Computed values

According to HSE06 hybrid DFT, substitutional Nb on the S site in freestanding 2H-WS2 monolayer has a preferred charge state when the Fermi level lies at the middle of the band gap of 0.00 e, a q_max (stable charge states) of 1 e and a lowest stable charge state of 0.00 e.
At the dielectric-dependent range-separated hybrid r2SCAN level, an adatom of Se on free-standing monolayer WSe2 (2H) under 2% biaxial compression shows a preferred charge state when the Fermi level lies at the middle of the band gap of 0.00 e, a q_max (stable charge states) of 0.00 e and a lowest stable charge state of -1 e.
According to r2SCAN+rVV10, substitutional Sn on the S site in freestanding 2H-MoS2 monolayer has a preferred charge state when the Fermi level lies at the middle of the band gap of 0.00 e.
According to rev-vdW-DF2, substitutional Au on the Se site in freestanding 2H-MoSe2 monolayer has a preferred charge state when the Fermi level lies at the middle of the band gap of 0.00 e.